Computed values

tetragonal Nb1 Ni2 Si2 (I4/mmm) by OFR2 => volume 12.7 Å³/atom
tetragonal As2 Ba1 Ni1 Ru1 (I-4m2) by SevenNet-0 (machine-learned potential) (remark: doubtful: it relaxed to a cell whose proportions differ from the given one's by over 8%) => elastic constant C44 19.02 GPa, Poisson's ratio (Hill average) 0.364, longitudinal speed of sound in a polycrystal 3.678 km/s, transverse speed of sound in a polycrystal 1.703 km/s, elastic Debye temperature 207.0 K
monoclinic B1 S3 Y1 (C2/m) by HSE06 => lowest optical phonon at the zone centre (negative if imaginary) 104.2 cm⁻¹
trigonal Au1 In1 Ni1 Sn1 (P3m1), +1.5% equibiaxial strain in (11-20) by r2SCAN+rVV10 (remark: doubtful) => energy relative to the unstrained cell 3.346 meV/atom